Within r2SCAN, a (110)-oriented CuAu2Sc3 surface in P4/mmm (11.7 Å thick film) is found to have a density of states within about 0.2 eV of the Fermi energy of 0.713 states/eV per atom.

Ga5PAs2Sb2 in I-4m2 was studied in HSE06, where its a equals 4.118 Å, its c equals 29.10 Å, its ρ equals 5.200 g/cm^3, its mean NN distance equals 2.494 Å and its minimum distance between any two atoms equals 2.434 Å.

Within HSE06, AlCu4Y5 in P4/mmm is found to have a density of states within about 0.2 eV of the Fermi energy of 0.496 states/eV per atom.

Al3NiCoIr in Amm2 was studied in HSE06 (remark: doubtful: it includes the strain energy of another functional's geometry), where its enthalpy of formation equals -0.85 eV atom⁻¹.

Within HSE06, a (001)-oriented NiIr2 surface in Pnma (3.9 Å thick film) is found to have a work function φ of 4.58 eV.

The (100) surface of BaPt2Zn4 in P42/mnm (11.8 Å film) was studied in r2SCAN-L, where its work function φ equals 3.78 eV.

a (10-10)-oriented hexagonal cesium vanadium trichloride surface in P63/mmc (12.4 Å thick film) was studied in HSE06 (remark: not the ground state), where its mean NN distance equals 2.712 Å, its distance between the top and bottom atomic planes of the slab equals 10.29 Å and its minimum distance between any two atoms equals 2.484 Å.

Within HSEsol, a (11-20)-oriented Au3Ba2 surface in R-3m (11.9 Å thick film) is found to have a density of states within about 0.2 eV of the Fermi energy of 0.431 states/eV per atom.